Calculated properties

- orthorhombic Mg$_{2}$YNi (space group No. 63), (110) face, d$_{slab}$ = 11.1 Å: DFT (r2SCAN) mean density of states in a window of roughly ±0.2 eV centred on E$_{F}$ 0.706 states/eV per atom
- rhombohedral MgVN$_{2}$ (space group No. 166), (11$\bar{2}$0) face, d$_{slab}$ = 7.2 Å: DFT (PBEsol) surface formation energy 2.11 J/m2
- trigonal CaFeTeO$_{6}$ (space group No. 149), neutral native O interstitial (O$_{i}$), 27-atom cell, chemical potentials of the pure elements: LAK (remark: doubtful: it includes the strain energy of another functional's geometry) defect formation energy 2.98 eV
- trigonal NaCu$_{4}$Se$_{3}$S (space group No. 156): DFT (r2SCAN) formation enthalpy -0.40 eV/atom
- Cs2TlVSe4 (space group I-42m), (100) surface, 12.7 Å film: WC (remark: doubtful: it includes the strain energy of another functional's geometry) surface formation energy 0.15 J/m2
- tetragonal NbF$_{4}$ (space group No. 139): HSE06+D3(BJ) (remark: doubtful: it includes the strain energy of another functional's geometry) formation enthalpy -2.95 eV/atom
- hexagonal Ta$_{4}$AuC$_{2}$As (space group No. 187), (11$\bar{2}$0) face, d$_{slab}$ = 4.8 Å: PET-OMat-S (machine-learned potential) surface formation energy 2.16 J/m2
- zeta-Cu$_{10}$Sn$_{3}$ (space group No. 176), Ag incorporated on the Cu sublattice (Ag$_{Cu}$) (site 2 of 4), 1 of 20 replaced: r2SCAN+rVV10 substitution energy 0.37 eV
- In4AlSb5 (space group I-4m2), (100) surface, 4.6 Å film: HISS computed band gap 1.81 eV
- trigonal Al$_{4}$PAs$_{3}$ (space group No. 156), (11$\bar{2}$0) face, d$_{slab}$ = 7.9 Å: r2SCAN+rVV10 EA 3.77 eV
- tetragonal Zr$_{2}$TiNi$_{4}$Sb$_{4}$ (space group No. 121): hybrid DFT (HSE06) computed largest spacing between adjacent energy levels near the Fermi level 0.707 eV, computed ε(lowest unoccupied) − ε(highest occupied) 0.707 eV
- Heusler MnCo$_{2}$Si: r2SCAN+rVV10 net spin magnetisation per cell 40 μ_B, maximum atom-resolved spin moment 3.135 μ_B; vs expt.: ordered moment = 3.6 μB (L21, for Mn)